Computed values

According to DFT (r2SCAN), hexagonal Nb2Co3Si [No. 194] has a shear modulus (Hill average) of 127.6 GPa, a Young's modulus (Hill average) of 327.0 GPa, an elastic constant C11 of 458.4 GPa, an elastic constant C12 of 141.4 GPa, an elastic constant C13 of 151.2 GPa and an elastic constant C33 of 440.7 GPa. At the hybrid DFT (HSE06) level, tetragonal UPtP2 [No. 129] (remark: doubtful: it includes the strain energy of another functional's geometry) shows a formation energy of -1.0 eV/atom. At the DFT (PBEsol) level, orthorhombic GePb3 [No. 59] shows a volume of 36 Å³/atom. According to CHGNet 0.3.0 (machine-learned potential), NaLuCo4O8 [F-43m] (remark: without LO-TO splitting) has a highest zone-center phonon frequency of 687 cm-1. According to DFT (PBEsol), hexagonal Li2Ba2PBi [No. 187] has a bulk modulus of 35 GPa. According to DFT (r2SCAN), monoclinic Sr2Pt6Si [No. 12] ([100] axis strained by +3%, remaining dimensions unchanged) has a density of states within about 0.2 eV of the Fermi level of 0.309 states/eV per atom, an energy relative to the unstrained cell of 10.98 meV/atom and a uniaxial stress, positive in tension of 6.089 GPa. According to DFT (PBEsol), monoclinic RbAlP [No. 12] (remark: without LO-TO splitting) has a highest zone-center phonon frequency of 354 cm-1. At the r2SCAN+D3(BJ) level, trigonal ordered Ga0.875Al0.125S [No. 156] (biaxial ε∥ = +2%, (0001) plane) shows a mean electron effective mass of 0.61 m_e. According to r2SCAN+rVV10, monoclinic Y3Sc3AsTe5 [No. 8] has a density of states within about 0.4 eV of the Fermi level of 0.488 states/eV per atom. According to DFT (r2SCAN), tetragonal ordered IrGa0.2Al0.8 [No. 123] has a density of states within about 0.2 eV of the Fermi level of 0.310 states/eV per atom, a shear modulus (Hill average) of 105.7 GPa, a Young's modulus (Hill average) of 278.0 GPa, an elastic constant C11 of 350.4 GPa, an elastic constant C12 of 204.2 GPa and an elastic constant C13 of 192.4 GPa. At the TM level, eta-AuSn4 [Ccce] (started as Aea2) shows a density of states within about 0.2 eV of the Fermi level of 0.440 states/eV per atom and an energy relative to the Ccce structure of -0.060 meV/atom. At the optB86b-vdW level, tetragonal Mn4CoPtNi4 [No. 83] (biaxial ε∥ = +1%, (001) plane) (remark: not the ground state) shows a density of states within about 0.2 eV of the Fermi level of 1.021 states/eV per atom, a spin polarisation near the Fermi level of 29.23 % and a largest spin moment on one atom of 3.009 μB.